With GGA-PBEsol, we obtain for β-quartz silicon(IV) oxide (+1.6% (0001) biaxial strain, out-of-plane dimension fixed) a lowest optical phonon at the zone centre (negative if imaginary) of 57.11 cm⁻¹.

With SevenNet-l3i5 (machine-learned potential), we obtain for CdZn3O4 (space group Amm2) a lowest optical phonon at the zone centre (negative if imaginary) of 39.17 cm⁻¹.

With MACE-MPA-0 (machine-learned potential), we obtain for NbZrO4 (space group P-4m2) a lowest optical phonon at the zone centre (negative if imaginary) of 39.59 cm⁻¹.

With GGA-PBEsol, we obtain for cubic rhenium(VI) oxide (uniaxial [001] strain of -1%) a lowest optical phonon at the zone centre (negative if imaginary) of 361.0 cm⁻¹.

Calculations on Cs₃BrI₂ (space group I4/mmm) (-2.25% (001) biaxial strain, out-of-plane dimension fixed) with GGA-PBEsol yield a lowest optical phonon at the zone centre (negative if imaginary) of 16.13 cm⁻¹ and a mean electronic relative permittivity of 2.885.

With MACE-MPA-0 (machine-learned potential), we obtain for GaAlCO (space group P63mc) (on the lattice of InAlCO) a lowest optical phonon at the zone centre (negative if imaginary) of -95.50 cm⁻¹.

With PET-OMAD-S+D3(BJ) (machine-learned potential), we obtain for AlGa₃InSb₅ (space group R3m) a lowest optical phonon at the zone centre (negative if imaginary) of 25.53 cm⁻¹.

With rSCAN, we obtain for antifluorite dilithium telluride (space group Fm3̄m) (+2.25% axial strain along [001] at fixed cross-section) a lowest optical phonon at the zone centre (negative if imaginary) of 237.0 cm⁻¹.

Calculations on Pb₂ScNbO₆ (PSN) (space group Pmm2) with MACE-MPA-0 (machine-learned potential) yield a lowest optical phonon at the zone centre (negative if imaginary) of -87.92 cm⁻¹.

Calculations on InSc₂YN₄ (space group P2/m) (uniaxial [001] strain of -0.5%) with GGA-PBE yield a lowest optical phonon at the zone centre (negative if imaginary) of 108.4 cm⁻¹.

Calculations on In₃P₂As (space group P3m1) with GFN1-xTB (tight binding) yield a lowest optical phonon at the zone centre (negative if imaginary) of 29.29 cm⁻¹.

With GFN1-xTB (tight binding), we obtain for MoWSe₄ (space group P6̄m2) a lowest optical phonon at the zone centre (negative if imaginary) of 20.27 cm⁻¹.